formula	space group	case	theory	result
Ti2Sn	No. 194	-	SCAN+rVV10	density of states within about 0.4 eV of the Fermi level 0.793 states/eV per atom
SrPdGe3	No. 107	V(Sr) (q = 0) center, 25-atom cell	DFT (PBEsol)	density of states within about 0.4 eV of the Fermi level 0.373 states/eV per atom
Fe13Ge3	Pm-3m	-	SCAN+rVV10	density of states within about 0.4 eV of the Fermi level 0.678 states/eV per atom; spin polarisation near the Fermi level -44.69 %; largest spin moment on one atom 2.753 μB
Pd3AuSb8	R-3	Bi substituting for Sb (next to 1 Au, 2 Pd and 1 Sb), 1 in 16	TASK	density of states within about 0.4 eV of the Fermi level 0.311 states/eV per atom
BaMg6Sn2	No. 123	-	hybrid DFT (HSE06)	density of states within about 0.4 eV of the Fermi level 0.274 states/eV per atom
Fe2CoNi3	Cmmm	-	DFT (r2SCAN)	density of states within about 0.4 eV of the Fermi level 0.555 states/eV per atom; spin polarisation near the Fermi level -53.56 %; largest spin moment on one atom 3.055 μB
pyrite-type PdSe2	-	Re(Pd) center, 1 in 8	hybrid DFT (HSE06)	density of states within about 0.4 eV of the Fermi level 0.419 states/eV per atom
MoSi7C8	P3m1	Ge substituting for Si (site 3 of 7), 14.3% Ge	DFT (PBEsol)	density of states within about 0.4 eV of the Fermi level 0.121 states/eV per atom
CaGa2Sn	No. 62	Ge(Sn) center, 1 in 8	DFT (PBEsol)	density of states within about 0.4 eV of the Fermi level 0.275 states/eV per atom
CaC6	R-3m	Zr substituting for Ca, 1 in 8	DFT (PBEsol)	density of states within about 0.4 eV of the Fermi level 0.187 states/eV per atom
CdZnSn2Sb4	No. 40	-	DFT (PBEsol)	density of states within about 0.4 eV of the Fermi level 0.180 states/eV per atom
Sc8P3S4	C2/m	neutral Sc vacancy (next to 3 P and 3 S), 30-atom cell	HSEsol	density of states within about 0.4 eV of the Fermi level 0.309 states/eV per atom